compound	symmetry	system	functional	theoretical energy gap [eV]
orthorhombic Zr2PtPd	No. 38	-	optB88-vdW	0.00
orthorhombic MgAl2O4	No. 74	-	MN12-SX	7.00
cubic Al3Si	No. 221	-	DFT-LDA	0.00
tetragonal NaIn3P2Te2	No. 115	-2% biaxial strain in the (001) plane	HSE06 hybrid DFT	1.09